Computed values

C5FeS5 (space group C2/c), at 6 GPa by rVV10 => mean electron effective mass 4.62 m_e